First-principles data

| crystal | space group | system | theory | result |
|---|---|---|---|---|
| SrCo₂(AsO₄)₂ | P1̄, #2 | at a temperature of 300 K | r2SCAN+U | frequency ω at which the normalized cumulative κL reaches 50% 51 1/cm; frequency ω at which the normalized cumulative κL reaches 90% 167 1/cm |
| Sr4CoSbO8 | Cmmm | at 300 K | r2SCAN+U | 100 × F_cubic/F_harmonic at classical thermal displacements 15; percentage of the inverse lifetime of heat-carrying phonons due to four-phonon collisions 26; off-diagonal contribution to lattice thermal conductivity in percent 26 |
| Ag6PdF12 | R-3 | - | r2SCAN | Ag RMS displacement per axis at 0 K 0.046 Å; Pd RMS displacement per axis at 0 K 0.037 Å; F RMS displacement per axis at 0 K 0.076 Å |
| bismuth iridium telluride BiIrTe | P2₁3, #198 | n-type conduction | HSE06 + SOC | S at carrier concentration 1e+18 cm⁻³ and T = 300 K -586 μV K⁻¹; S at carrier concentration 1e+19 cm⁻³ and T = 300 K -391 μV K⁻¹; S at carrier concentration 1e+20 cm⁻³ and T = 300 K -213 μV K⁻¹; S at carrier concentration 1e+21 cm⁻³ and T = 300 K -74 μV K⁻¹ |